First-principles data

Co3 Mg1 Ni3 Sn6 (space group Cmm2, No. 35), under biaxial strain of -0.8% in the (001) plane
functional: PET-OMat-S (machine-learned potential)
strain energy: 1.398 meV per atom
average of the two in-plane principal stresses (tension taken as positive): -1.757 GPa

Al7 Ga1 (space group R-3m, No. 166)
functional: PET-OMAD-S (machine-learned potential)
mean atomic volume: 16 Å³ per atom